A C-on-Si antisite neighboring a F-on-C substitution in 4H-silicon carbide (4H, q = 0, Cs symmetry) was studied in DFT (r2SCAN), where its average distance between the defect C atom and 3 neighboring C atoms equals 1.576 angstrom, its F–Si bond length at the defect equals 1.618 angstrom and its total magnetic moment (spin contribution) equals 1 μB.